1. MoNb3S8 (space group No. 25), uniaxial strain ε = +2% along [001]: GFN1-xTB (tight binding) (remark: doubtful: it relaxed to a cell whose proportions differ from the given one's by over 8%) calculated energy gap 0.00 eV